Computed values

Compound & Symmetry & Case & Method & Remark & Result \\
\hline
LiNb$_3$O$_8$ (lithium triniobate) & P2$_1$/c & - & Boltzmann equation in r2SCAN & - & relative coherence contribution to the lattice thermal conductivity at 300 K (BTE, r2SCAN) 25.42 %; κ$_{ph}$ anisotropy ratio (max/min, 300 K, r2SCAN-BTE) 1.61; 300 K lattice thermal conductivity (LTC) in the lowest-κ direction from r2SCAN Boltzmann transport calculations 2.13 W/(m K); average phonon broadening relative to mode frequency at 300 K from the BTE with the r2SCAN functional 3.53 %; mean phonon thermal conductivity at 300 K calculated with the r2SCAN functional 2.69 W/(m K) \\
GaAlSe3 & R3m & - & r2SCAN & - & r2SCAN-calculated ε$_{inf}$ 6.84 \\
BAsO$_3$ & Pna2$_1$ & - & HSE06 & - & theoretical E$_g$ 6.30 eV \\
AgIn5Se8 & P-42m & - & full matrix elements in PBEsol, on HSE06's bands & - & hole mobility calculated with full matrix elements 4 cm2/V·s \\
AlAcLi$_2$S$_4$ & I$\bar{4}$2m & - & r2SCAN & - & TDDFT reflectance at 58.4 nm 8 %; TDDFT reflectance at 30.4 nm 0.26 %; absorption length at 58.4 nm (TDDFT) 13.4 nm; absorption length at 30.4 nm (TDDFT) 184.9 nm \\
CdHg$_2$Te$_2$S & Cmc2$_1$ & - & r2SCAN+rVV10 & - & formation energy from the elements -0.31 eV per atom \\
AlZnAsSe & P3m1 & - & r2SCAN & - & r2SCAN-calculated ε$_{inf}$ 7.22 \\
ScSbO4 & P21/c & - & r2SCAN, Reuss's bound at 300 K & - & r2SCAN Reuss-averaged bulk modulus at 300 K 186.6 GPa \\
Al$_2$ZnSe$_3$ & P3m1 & - & r2SCAN with independent particles and HSE06's gap & - & difference in optical absorption threshold between polarizations 0.39 eV; high-frequency dielectric constant ε$_∞$ in the independent-particle approximation 6.68; photovoltaic efficiency limit for an absorber thickness of 500 nm 10.8 %; absorption coefficient at 589 nm 0.00 per μm \\
HgBiCsS$_3$ & Cmcm & - & HSEsol & - & theoretical E$_g$ 1.94 eV \\
Na2AlNbO5 & Cc & - & r2SCAN & - & compression modulus 107 GPa \\
GeNbCl$_8$ & Cmmm & - & HSE06 & - & theoretical min. direct gap 2.17 eV \\
GeTe$_2$ (germanium ditelluride) & P$\bar{3}$m1 & wavelength: 1240, thickness: 10 & r2SCAN & - & smallest principal value of ħω_p 7.85 eV; intermediate-to-maximum principal plasma frequency ratio 0.87; optical reflectance for 1240 nm light 86 %; plasmonic quality factor −ε$_1$/ε$_2$ at 1240 nm 1.08; perceptual lightness L* 90; CIELAB a* 7 \\
fergusonite gadolinium niobate & - & - & Boltzmann equation in r2SCAN & without scattering by spins & κ$_{ph}$ anisotropy ratio (max/min, 300 K, r2SCAN-BTE) 1.34; 300 K lattice thermal conductivity (LTC) in the lowest-κ direction from r2SCAN Boltzmann transport calculations 3.85 W/(m K); r2SCAN BTE lattice thermal conductivity at 300 K, averaged over x, y and z 4.63 W/(m K) \\
AlTiGe & Cmcm & spin-orbit: if heavy & r2SCAN & - & r2SCAN electron-phonon resistivity at 300 K in the lowest-resistivity direction, including any SOC correction 11.44 μΩ cm; maximum-to-minimum directional resistivity ratio from r2SCAN with any spin-orbit coupling correction 2.66; ρ$_{ph}$(77 K) from Ziman's formula (r2SCAN, with any SOC correction) 1.85 μΩ cm; relative increase in electron-phonon resistivity with temperature at 300 K in r²SCAN (spin-orbit correction included, if any) 0.391 % per K; r2SCAN Drude scattering time τ of electrons at 300 K, including any SOC correction 14.6 fs; Drude plasma frequency from r2SCAN, SOC-corrected where applicable 4.33 eV \\
V$_2$Ga$_4$O$_9$ & P$\bar{3}$c1 & - & r2SCAN+U & - & maximum magnetic moment on an individual atom 1.53 μ_B; magnetic polarization J 0.00 T; FM stabilisation energy against the most favourable competing order -3 meV per magnetic atom \\
GaN3 & C2/c & - & HSE06 & - & formation energy from the elements 0.59 eV per atom \\
Bi2HfO4Se & P21/c & - & HSE06 & - & theoretical E$_g$ 1.60 eV \\
fergusonite yttrium tantalate & C2/c & - & r2SCAN & - & static dielectric constant ε$_0$ 18.7 \\
AgBa$_2$P & Fm$\bar{3}$m & (331) slab & r2SCAN+rVV10 & - & γ$_{surf}$ 0.64 J/m^2 \\
Sn$_3$CsSiB$_7$N$_7$F$_{11}$ & P1 & - & HSE06 & - & static dielectric constant ε$_0$ 7.6 \\
Pb2BiSn2PTe4 & Cm & - & r2SCAN & - & shear elastic modulus 17 GPa; Young's modulus of elasticity 43 GPa \\
Si$_6$As$_8$Se$_3$ & P31m & - & r2SCAN+D4 & - & electron effective mass in the lightest direction 0.28 m_e; effective electron mass m$_n$* in the direction of largest mass 0.99 m_e; CB to CB+1 separation ΔE at the CBM k-point 0.61 eV; closest approach in energy of the next band to the lowest conduction band in the vicinity of the CBM 0.01 eV; splitting between the spin-up and spin-down conduction band minima 0.00 eV; smallest principal effective mass of holes 0.28 m_e \\
Sn$_4$AlInRb$_2$ & P2$_1$ & - & r2SCAN & - & compression modulus 34 GPa \\